DFT results

At the r²SCAN level, Fr2CuAgO4 in Amm2 (remark: doubtful: two programs disagree under PBEsol) shows an average electron effective mass of 2.99 mₑ.
At the PET-OMAD-S (machine-learned potential) level, In3AsSb2 in P3m1 shows an incompressibility of 45 GPa.
According to GGA-PBEsol, Y2GaAlC in P4/mmm has a lowest zone-center optical phonon frequency (negative if imaginary) of 50.19 cm-1.
According to PET-OMat-S (machine-learned potential), PrAgGa2Al in I-4m2 has an elastic stiffness coefficient c44 of 50.20 GPa, a Poisson's ratio (Voigt–Reuss–Hill average) of 0.258, a polycrystalline longitudinal sound velocity of 4.437 km/s, an isotropic aggregate VS of 2.534 km/s and an elastic Debye temperature θD of 307.1 K.
According to r²SCAN, Ir3WO8 in Immm has a magnetization M of 0.10 μB/atom.
At the WC level, Hg2SnGeAs4 in I-42m (remark: doubtful: it includes the strain energy of another functional's geometry) shows an E_f of 0.05 eV per atom.
At the HSE level, antiperovskite Sr3SnO in Pm-3m (under uniaxial strain of +0.8% in the [001] direction) shows a theoretical electronic band gap of 0.18 eV.
At the GFN1-xTB (tight binding) level, ordered Sn0.125Si0.875 in Amm2 (under uniaxial strain of +2.25% in the [001] direction) shows an energy relative to the unstrained structure of 2.867 meV per atom and an applied uniaxial stress (σ > 0 for tension) of 1.816 GPa.
According to SCAN+rVV10, TiMo2Pt in P4_2/mmc has a theoretical electronic band gap of 0.00 eV.
According to r²SCAN, BaSrZrPdO6 in F-43m has a V/N of 13.4 A^3/atom.
According to r²SCAN, Sc2RuCo in Fm-3m has an a-axis lattice constant of 6.298 angstrom, a calculated density of 6.644 g/cm^3 and a mean nearest-neighbour (NN) spacing of 2.727 angstrom.
At the B3LYP level, Al3As2Sb in P3m1 (at 4 GPa) shows a theoretical electronic band gap of 1.74 eV.